Computed values

missing O atom near the interface of amorphous HfO₂ with amorphous In₂O₃, at a depth of 6.5 Å in amorphous In₂O₃ from interface 2, 4-fold coordinated by In / HISS (remark: one site in one model; a metastable level in HSE06; the glass itself may hold the carrier; not converged with the cell's size; the same calculation in HSE06 missed its lab check) / thermodynamic transition level ε(+1/0) relative to the valence band maximum of amorphous In₂O₃ 2.65 eV